{"formula": "Mg3CdTe4", "sg": "P-43m", "case": "H on Te's site, an ordered alloy", "xc": "r2SCAN+rVV10", "distance from the H atom to its nearest neighbour, Mg (charge -1) [Å]": 1.81, "displacement of the H atom from the lattice site (charge -1) [Å]": 1.58}